compound  theory  distance between the Zr and F atoms of the reacting bond in the first reactant [Å]  Mayer bond index for the Zr-F bond that reacts in the first reactant  Hirshfeld charge of Zr in the first reactant [e]  d(Si–H) of the reacting bond in the second reactant [Å]  Mayer bond order of the second reactant's reacting silicon–hydrogen bond  Hirshfeld (stockholder) charge of silicon in the second reactant [e]
vapor-phase conversion of ZrF4 and SiH2Cl2 into ZrHF3 and SiHCl2F by exchange of ligands  ωB97X-D3(BJ)  1.90  0.92  1.06  1.47  0.94  0.35